First-principles data

Calculations on K2 Na2 S3 Se1 Zr1 (space group Cm) with r2SCAN meta-GGA yield a mean separation ⟨d⟩ between potassium and its 4 closest neighbors of 3.220 Å.